DFT results

1. TeO2 in C2/c, Sb on Te's site: r2SCAN+rVV10 with HSE06 band edges number of unpaired electrons in the +1 charge state 0.00, number of unpaired electrons in the 0 charge state 1, number of unpaired electrons in the -1 charge state 0.00
2. MoO6TeZn in #18, substitutional N impurity at the O site, 4c position, (x, y, z) = (0.24, 0.18, 0.21): r2SCAN+rVV10 with HSE06 band edges (remark: further charges may be stable) number of unpaired electrons in the +3 charge state 2, number of unpaired electrons in the +1 charge state 0.00, number of unpaired electrons in the 0 charge state 1, number of unpaired electrons in the -1 charge state 0.00
3. AgMg2GaTe4 in I-42m, Zn on Ga's site: r2SCAN+rVV10 with HSE06 band edges number of unpaired electrons in the 0 charge state 1, number of unpaired electrons in the -1 charge state 0.00
4. As2O6S in #18, interstitial Cu: r2SCAN+rVV10 with HSE06 band edges number of unpaired electrons in the +2 charge state 1, number of unpaired electrons in the +1 charge state 0.00, number of unpaired electrons in the 0 charge state 1, number of unpaired electrons in the -1 charge state 0.00
5. fischesserite Ag3AuSe2, substitutional As impurity at the Se site: r2SCAN with HSE06 band edges number of unpaired electrons in the 0 charge state 1, number of unpaired electrons in the -1 charge state 0.00
6. Ba3InSe4Br in I4/mcm, N on Se's site: r2SCAN+rVV10 with HSE06 band edges number of unpaired electrons in the +3 charge state 0.00, number of unpaired electrons in the +2 charge state 1, number of unpaired electrons in the +1 charge state 0.00, number of unpaired electrons in the 0 charge state 1, number of unpaired electrons in the -1 charge state 0.00
7. B6F2O11Sr3 in #4, vacancy on the F sublattice, 2a (0.34, 0.44, 0.9): r2SCAN with HSE06 band edges (remark: further charges may be stable) number of unpaired electrons in the +1 charge state 0.00, number of unpaired electrons in the 0 charge state 1, number of unpaired electrons in the -1 charge state 0.00
8. LiO3Ta in #62, substitutional Ti impurity at the Ta site: r2SCAN with HSE06 band edges number of unpaired electrons in the +1 charge state 0.00, number of unpaired electrons in the 0 charge state 1, number of unpaired electrons in the -1 charge state 0.00